Crystal	Symmetry	Method	K$_{0}$ [GPa]
Y4Sn2N	I4/mmm	PET-OMAD-S (machine-learned potential)	78
Ag$_{4}$Au	Immm	EAM (force field)	109
W$_{3}$Hf$_{2}$	R-3m	PET-OMAD-S (machine-learned potential)	191
Ag$_{2}$RbKO$_{4}$	Amm2	LDA	40
Ti$_{3}$N	R-3c	GFN1-xTB (tight binding)	185
Ga3AlP3N	Pm	MACE-MPA-0 (machine-learned potential)	80
MoVP$_{2}$	Pmc2$_{1}$	PBEsol	195
CoIrZrMg	F-43m	HSE06	171